low-density a-InGaZnO4 model with ρ = 4.75 g·cm⁻³, In atom (bonded to 5 O and 1 H; to 5 O without the defect; 1.90 Å from the defect) at interstitial H (charge -1; as H on metal; nearest metals Zn at 1.7 Å, In at 1.9 Å, In at 3.4 Å, Zn at 3.5 Å and Ga at 3.5 Å) / LAK on r²SCAN geometries (remark: such values missed their lab check, which had only other elements; a learned potential made the glass; usually not the lowest form at this charge; includes a lasting rearrangement of the glass) / ¹¹⁵In quadrupole coupling C_Q (eQV_zz/h): 310 MHz